| Crystal | System | Functional | Remark | Result |
|---|---|---|---|---|
| vitreous SiO2 | one Xe atom, transition state with closest guest–host pair Xe···O at 2.71 Å, in one cell's bottleneck, bounded by a ring of 7 Si plus 7 O and centred 2.19 Å from the nearest atom of the glass without the guest | r²SCAN+rVV10 | a learned potential made the glass | rigid-host harmonic ω_max of the guest 170 1/cm; 2nd highest harmonic eigenfrequency of the guest with the glass immobilised 120 1/cm |
| vitreous Si4O5N2 | one CO2 molecule, transition state at the bottleneck of one cell, in a ring of 8 Si, 3 N and 5 O atoms, centered 1.88 Å from the nearest atom of the unperturbed glass, shortest contact C–O 2.39 Å | r²SCAN+rVV10 | a learned potential made the glass; for the intact gas, which may also react with the glass | rigid-host harmonic ω_max of the guest 2420 1/cm; 2nd highest harmonic eigenfrequency of the guest with the glass immobilised 1350 1/cm; 3rd highest harmonic frequency of the guest (host atoms fixed) 630 1/cm; rigid-host harmonic frequency ω of guest mode 4 (in descending order of frequency) 600 1/cm; rigid-host harmonic frequency ω of guest mode 5 (in descending order of frequency) 300 1/cm; rigid-host harmonic frequency ω of guest mode 6 (in descending order of frequency) 220 1/cm |